We ran rev-vdW-DF2 on a freestanding sheet of MoSeTe (P3̄m1) (1 layer) (remark: doubtful) and found that its electron affinity (EA) is 4.4 eV.
We ran r2SCAN+D3(BJ) on a Mg₂SSe(112̄0) slab (P3m1) (6.2 Å film) and found that its electron affinity (EA) is 2.8 eV.